When scheelite-type BaWO4 (I41/a) (started as C2/c) is calculated with r2SCAN50 (remark: doubtful: it includes the strain energy of another functional's geometry), the energy relative to the I41/a structure is -0.010 meV/atom. When LiLuF4 (P2/c) is calculated with AM05 (remark: doubtful: it includes the strain energy of another functional's geometry), the energy relative to the I41/a structure is 21.40 meV/atom. When Cu2ZnO4 (Fd-3m) is calculated with PET-OMat-S (machine-learned potential), the energy relative to the I41/a structure is -3.93 meV/atom.